Within r2SCAN, tetragonal Ti4RhGa3 (P4/mmm, tetragonal) is found to have a magnetization M of 0.06 μB/atom.
Within r2SCAN, V14MoRu (P4/mmm) is found to have a magnetization M of 0.16 μB/atom.
Within r2SCAN, tetragonal Ca2CrNi3P4 (P-4m2, tetragonal) is found to have a magnetization M of 0.26 μB/atom.
Ca2InIrO6 (P21/c) was studied in r2SCAN, where its magnetization M equals 0.00 μB/atom.
cubic Sc6Ni7Al16 (Fm-3m, cubic) was studied in r2SCAN, where its magnetization M equals 0.07 μB/atom.
trigonal InPu2Cl6 (P-31m, trigonal) was studied in r2SCAN+rVV10, where its magnetization M equals 1.22 μB/atom.
Within r2SCAN, orthorhombic CaTi2IrO8 (Cmmm, orthorhombic) is found to have a magnetization M of 0.00 μB/atom.
MnSbSe4 (C2/m) was studied in r2SCAN+rVV10, where its magnetization M equals 0.00 μB/atom.
Within r2SCAN+U, monoclinic Ba4Mo3O10 (C2/m, monoclinic) is found to have a magnetization M of 0.00 μB/atom.
Co3Al2Si3 (P-1) was studied in r2SCAN, where its magnetization M equals 0.12 μB/atom.
Within r2SCAN+U, orthorhombic GeW6O18 (Amm2, orthorhombic) is found to have a magnetization M of 0.00 μB/atom.
cubic FeRuIrSi (F-43m, cubic) was studied in r2SCAN, where its magnetization M equals 1.14 μB/atom.
Within r2SCAN, orthorhombic YCoSb (Pnma, orthorhombic) is found to have a magnetization M of 0.33 μB/atom.
Within r2SCAN, monoclinic Y4RhIr (C2/c, monoclinic) is found to have a magnetization M of 0.08 μB/atom.
hexagonal SrPdBi (P6_3/mmc, hexagonal) was studied in r2SCAN+rVV10, where its magnetization M equals 0.05 μB/atom.
Within r2SCAN, orthorhombic La2CoRh (Amm2, orthorhombic) is found to have a magnetization M of 0.00 μB/atom.